First-principles data

Within PBE0-D3(BJ)//ωB97X-D3(BJ), the gas-phase dissociative ionization e⁻ + VBr4 → VBr3⁺ + Br + 2 e⁻ (remark: not checked against measurements) is found to have a thermochemical threshold energy at 0 K of 11.36 eV.

Within r²SCAN+rVV10, the reaction InCl(g) → InCl* (adsorption of a growth species) on H-covered InP(001)-2×2 (one H on each dimer, 1.39 nm² cell) (remark: its k-points omit Γ, so the gap may be too wide) is found to have a highest occupied level of the slab (before adsorption, relative to vacuum) of -5.05 eV, a lowest unoccupied level of the slab (before adsorption, relative to vacuum) of -3.59 eV, a highest occupied level of the slab (with the molecule adsorbed, relative to vacuum) of -4.92 eV and a lowest unoccupied level of the slab (with the molecule adsorbed, relative to vacuum) of -3.39 eV.

Within r²SCAN+rVV10, the band of the torsion of SiH2 bonded to Si (mixed with the motion of the slab's own bonds; the lower in wavenumber of 2 such; one mode per cell) at the reacting site after the step Si2H6(g) → Si2H5* + H* (at the two atoms of one dimer (bare Si and bare Ge)) on bare Si(001)-2×1 (2.4 nm² cell) (remark: the product may have lower forms; less sure, as it couples to atoms that were held) is found to have a share of the named motion in the band of 31 %.

An O atom (bonded to 2 In and 1 Ga at 1.84 to 2.14 Å) in amorphous form of InGaZnO4 (defect-free, quenched sample 3) was studied in r²SCAN with semicore states (remark: such values missed their lab check; a learned potential made the glass), where its quadrupole coupling C_Q of ¹⁷O equals 5.35 MHz.